DFT results

With r2SCAN-L, we obtain for Mg4 Pt5 Ti1 (P4/mmm, #123) a density of states within about 0.2 eV of the Fermi level of 0.448 states/eV per atom.

With r2SCAN+SOC, we obtain for LaRu2GeN (Cmcm) a density of states within about 0.2 eV of the Fermi level of 0.454 states/eV per atom.

With r²SCAN, we obtain for Ta3Nb2W5 (P2/m) (remark: doubtful) a density of states within about 0.2 eV of the Fermi level of 0.656 states/eV per atom.

With HSE, we obtain for a (100)-oriented surface of Nb4 Rh1 Ti4 (I4/mmm, #139) (t_film = 9.6 Å) a density of states within about 0.2 eV of the Fermi level of 0.696 states/eV per atom.

With SG4, we obtain for a (001)-oriented surface of Ge2 Zn2 Zr1 (Cmcm, #63) (t_film = 9.5 Å) a density of states within about 0.2 eV of the Fermi level of 0.468 states/eV per atom.

Calculations on a (010) film of Ni5Si (about 11 Å thick) with GGA-PBEsol yield a density of states within about 0.2 eV of the Fermi level of 1.279 states/eV per atom, a spin polarisation near the Fermi level of -36.16 % and a largest spin moment on one atom of 0.289 μB.

With BEEF-vdW, we obtain for a sheet of S4 Se2 Sn2 V1 (C2/m, #12) (thickness 1 layer) a density of states within about 0.2 eV of the Fermi level of 0.380 states/eV per atom, a spin polarisation near the Fermi level of 87.06 % and a largest spin moment on one atom of 1.075 μB.

Calculations on a sheet of Ge2 Sb1 Se3 (P21/m, #11) (2-layer-thick film) with LDA yield a density of states within about 0.2 eV of the Fermi level of 0.214 states/eV per atom.

With GGA-PBEsol, we obtain for La2Rh2Au (Cmmm) a density of states within about 0.2 eV of the Fermi level of 0.702 states/eV per atom, a shear modulus (Hill average) of 23.87 GPa, a Young's modulus (Hill average) of 65.83 GPa, a Poisson's ratio (Hill average) of 0.379, a longitudinal speed of sound in a polycrystal of 3.463 km/s and a transverse speed of sound in a polycrystal of 1.529 km/s.

With HSE, we obtain for the (10-10) surface of Zr6VGa2 (P-62m) (19.6 Å film) a density of states within about 0.2 eV of the Fermi level of 0.716 states/eV per atom.

With r2SCAN+SOC, we obtain for a (110)-oriented surface of In1 Y2 Zn1 (P4/mmm, #123) (t_film = 5.1 Å) (remark: doubtful) a density of states within about 0.2 eV of the Fermi level of 1.142 states/eV per atom.

With r²SCAN, we obtain for the (001) surface of ZrCd (P4/nmm) (8.9 Å film) a density of states within about 0.2 eV of the Fermi level of 1.403 states/eV per atom.